Computed values

r2SCAN+rVV10 run on (101) surface of α-cristobalite SiO₂ with a single-silanol density of 4.9 nm⁻², C atom (bonded to 3 H and N; one of 6 alike) of intact adsorbed Ga(NMe2)3, coverage 0.61 per nm² (remark: at best metastable, as a reacted form is lower) finished: shortest C–H bond = 1.09 Å, d_max(C–H) = 1.10 Å, carbon–nitrogen bond length = 1.45 Å, perpendicular height above the outermost heavy atom of the adsorbate-free substrate = 3.9 Å